Formula; Space group; System; Method; Remark; Result
α-phase Al2O3(0001) surface after hydroxylation, with an areal density of bridging OH of 15.3 nm⁻²; -; "reaction O-Al(OiPr)2* + H2O → O-Al(OH)(OiPr)* + iPrOH (co-reactant's ligand exchange; following O-H* + Al(OiPr)3 → O-Al(OiPr)2* + iPrOH; the grafted Al is bonded to one O and two OH of the surface), in-plane supercell area 1.37 nm²"; transition-state theory on rev-vdW-DF2//r2SCAN+rVV10; "r2SCAN+rVV10 missed its lab check on barriers; the products lie above the transition state"; "log10 of the rate of crossing the barrier in s⁻¹ (from the gas at 1 Torr, per free site, 200 °C) 4.7; log10 of the rate of crossing the barrier in s⁻¹ (from the gas at 1 Torr, per free site, 300 °C) 4.2; log10 of the rate of crossing the barrier in s⁻¹ (from the gas at 1 Torr, per free site, 400 °C) 3.8; log10 of the rate constant of crossing the barrier in s⁻¹ (from the adsorbed state, 100 °C) 8.9; log10 of the rate constant of crossing the barrier in s⁻¹ (from the adsorbed state, 200 °C) 9.7; log10 of the rate constant of crossing the barrier in s⁻¹ (from the adsorbed state, 300 °C) 10.3"
H_i near the SiO2/4H-SiC(0001) and (000-1) interfaces (structure model 3); -; 4.9 Å into the 4H-SiC from interface 1 (4H-SiC Si face (0001) against SiO2), q=+1 bonding 1 C + 1 Si, q=-1 bonding 3 Si; TASK; "one site in one model; shallow levels aren't counted"; "stable charge with the Fermi level at the VBM of 4H-SiC 1 e; stable charge with the Fermi level at the CBM of 4H-SiC -1 e"
ZnO (wurtzite), Li content 25% and Al content 25% of cation sites; -; 0 GPa, one Zn24Li12Al12O48 quasirandom supercell, lowest of the unconstrained ferroelectric switching paths found, 48 formula units; HSE06 on r2SCAN+rVV10 geometries; -; calculated band gap (at the transition state) 2.66 eV
TaN(100) (cubic, clean, distorted); -; "surface Ta atom (bonded to 4 N, and to O of the adsorbate; 0.1 Å below the adsorbate-free surface's top heavy atom) beside adsorbed atomic O, θ = 0.65 nm⁻²"; r2SCAN on r2SCAN+rVV10 geometries; "the thin slab distorts; the surface is metastable, as it has a lower form; a lower magnetic state wasn't used; a bond of the surface opens"; "Bader charge of Ta (ground state) 2.22 e; Bader charge of Ta (with the core hole, counting its charge) 1.79 e"
ditantalum nitride; P-31m, no. 162; B_{i} defect, another low-energy site, B coordinated by 6 Ta and 1 N, host N displaced off its lattice sites, 2.09 Å from the nearest ideal Ta site; PBEsol on rescaled r2SCAN geometries; "not checked against measurements; the lowest interstitial has a host atom off its site, which may take a high barrier to reach"; "relative energy (above r2SCAN's most stable site, which has B next to 6 Ta, host N displaced off the lattice sites; without zero-point energy) 0.06 eV"
clean (110)-oriented InP surface; -; "reaction Ga(CH3)3(g) → Ga(CH3)2* + CH3* (dissociative adsorption; Ga(CH3)2 goes to the P atom and CH3 to the In atom) at two top atoms that face each other across a trough (bare In and bare P), A_cell = 1.47 nm²"; RPBE//r2SCAN+rVV10; r2SCAN+rVV10 missed its lab check on barriers; "activation barrier (from the adsorbed state) 0.05 eV; transition-state energy (relative to the separated reactants) 0.09 eV; reverse barrier 0.04 eV; overall barrier (largest rise from any state to a later one) 0.09 eV"
CH3CH(CH3)OH(a) → CH3C(CH3)OH(a) + H(a) on Ru(0001) precovered with 0.6 p-cymene/nm²; -; 1.59 nm² cell, cymene: p-cymene; r2SCAN+rVV10//rev-vdW-DF2; "the same calculation in rev-vdW-DF2 missed its lab check on clean surfaces' barriers; any barrier to entering the layer is left out"; energy of the transition state relative to the gas-phase reactant -0.20 eV
OH-terminated α-cristobalite SiO2(101) (4.9 single silanols/nm²); -; "etch step (*NH)2(*O)SiF + HF(g) + NH3(g) → (*NH)(*O)SiF2···*NH2 + NH3(g) (HF adding across the Si-N back bond, with NH3 as the proton's relay; NH in place of two of the site's O neighbours), 1.63 nm² slab cell"; r2SCAN+rVV10; "this method missed its lab check on barriers; a higher saddle may lie on the way; the saddle covers only a later part of the step; the saddle covers only part of the step"; reverse barrier (from the adsorbed products) 0.18 eV
gaseous AlMe2(NHtBu); -; name: (tert-butylamido)dimethylaluminium; CCSD(T)//ωB97X-D3(BJ); not checked against measurements; adiabatic ionization energy 8.06 eV
Si on Zr's site in amorphous ZrB2; -; mean over sites; DFT-r2SCAN; "not checked against measurements; a learned potential made the glass; some hops differ from the host atom's; only 2 sites gave a value; sites were chosen for an easy hop of the host's atom"; activation energy of the vacancy hop relative to Zr's own (barrier difference less binding) -0.75 eV
(CH3)2NNH2(a) → CH3N(CH2)NH2(a) + H(a) on the Mo(110) surface with a preadsorbed iodine density of 5.3 atoms/nm²; -; slab cell with a surface area of 1.12 nm²; harmonic transition-state theory on rev-vdW-DF2; "this method missed its lab check on clean surfaces' barriers; the barrier may be too high, as the path starts above the reactants' lowest state; any barrier to entering the layer is left out; may be too fast, as any rise to the separated fragments isn't counted"; log10 of the reaction probability per collision from the gas (300 °C, if the layer doesn't block it) -4.3
c-boron nitride; -; Ni_{B} defect, charge 0, spin 3/2, about Td symmetry, nucleus: B with 4 N at 1.55 to 1.56 Å, 5.12 Å from the atom with the most spin, mean of 12 alike; r2SCAN on HSE06 geometries; -; "quadrupole coupling eQVzz/h of ¹¹B 0.09 MHz; net spin on the atom (in its Voronoi cell) 0.002 electrons"